Calculated properties

Task: estimate the ωB97X-D3(BJ) result for gaseous CoCp(CO)(PH3)⁺ (doublet, cation of: carbonyl(cyclopentadienyl)(phosphine)cobalt).
Answer: shortest centre–ligand Co–C bond distance 1.833 Å, longest centre–ligand distance r_max(Co–C) 2.139 Å, Co-P internuclear distance 2.211 Å, C–Co–Cp(centroid) angle 127 degrees, bond angle ∠(C–Co–P) 99 degrees and θ(Cp-Co-P) 128 degrees

Task: estimate the PBE0-D3(BJ) result for gaseous CoCp2 (remark: a ground state's spin is unsure).
Answer: shortest center-to-ligand Co-C bond length 2.073 Å, length of the longest bond between the Co center and a ligand C atom 2.133 Å, q_IAO(Co) of the central atom 0.94 e and central-atom Co net charge from Bader charge analysis 0.75 e

Q: What does PBE0-D3(BJ) give for gaseous CoCp(CO)(PH3)?
A: The shortest Co–C bond distance between the central atom and a ligand is 1.707 Å, the max. Co-C bond length (central atom to ligand) is 2.096 Å, the d(Co-P), centre to ligand is 2.092 Å, the q_IAO of the central Co is 0.52 e and the central-atom Co charge from Bader charge analysis is 0.43 e.